Q: What does r2SCAN meta-GGA give for a (001)-oriented surface of intermetallic CoCu8 (I4/mmm, No. 139) (d_slab = 7.1 Å)?
A: The surface energy is 1.81 J/m2.

Task: estimate the rVV10 result for the (100) surface of Ta4W (I4/m) (10.9 Å film) (remark: doubtful: it includes the strain energy of another functional's geometry).
Answer: surface energy 3.14 J/m2

Task: estimate the PET-MAD-S 1.6 (machine-learned potential) result for a (11-20)-oriented surface of Hf2CSe MAX phase (d_slab = 6.8 Å).
Answer: surface energy 2.20 J/m2

Task: estimate the r2SCAN meta-GGA result for a (010)-oriented surface of GaZnNO (Pmc2_1, No. 26) (d_slab = 11.2 Å).
Answer: surface energy 1.52 J/m2